Computed values

At the ωB97M-V//ωB97X-D3(BJ) level, gaseous CrO3 (name: chromium trioxide) (remark: unsure, as CCSD(T) disagrees; the double hybrid and the other functionals disagree) shows an adiabatic electron affinity Eea of 4.00 eV.
At the CCSD(T)//ωB97X-D3(BJ) level, gaseous Mn(O2CH)2 (name: bis(formato)manganese) (remark: not checked against measurements; a ground state's spin is unsure) shows an adiabatic electron affinity Eea of 0.57 eV and a vertical detachment energy of the anion of 1.74 eV.
According to r2SCAN-D4//ωB97X-D3(BJ), gaseous TiH3 (name: titanium trihydride) has an adiabatic electron affinity Eea of 1.14 eV.
At the ωB97M-V//ωB97X-D3(BJ) level, gaseous Hf(NMe2)3(OAc) (name: (acetato)tris(dimethylamido)hafnium) (remark: not checked against measurements; the ion is at best metastable) shows an adiabatic electron affinity Eea of -0.23 eV and a vertical detachment energy of the anion of 1.39 eV.
According to r2SCAN-D4//ωB97X-D3(BJ), gaseous Cr(CO)5(OH2) (name: aquapentacarbonylchromium) (remark: not checked against measurements) has an adiabatic electron affinity (AEA) with the anion as a loose complex of fragments of 1.88 eV and an anion VDE (anion is a weakly bound complex of fragments) of 2.90 eV.